Calculated properties

When a free-standing (100) film of 6 cation layers cut from polar orthorhombic (Pca21) HfO2 (polar axis c, 1×2 cell, bare, doped with 2 Sc for Hf and 1 O vacancy per 51 Å² cell, dopants in the outermost cation layer) is calculated with LDA on r2SCAN+rVV10 geometries (remark: the same calculation in r2SCAN+rVV10 missed its lab check; the doped film is only metastable with the dopants in the middle; includes a rearrangement of a face with the dopants in the middle), the dopant segregation energy referenced to the mid-film site, negative when segregation is favored is -0.761 eV per Sc.
When the 6-cation-layer free-standing (10-10) slab of hexagonal wurtzite AlN (P63mc) (p(3×2), clean surfaces, 1 Sc on Al sites per 92 Å², dopants in the top cation layer) is calculated with one-shot HSE06 on r2SCAN+rVV10 orbitals and geometries (remark: the same calculation in r2SCAN+rVV10 missed its lab check), the dopant segregation energy referenced to the mid-film site, negative when segregation is favored is -1.085 eV per Sc.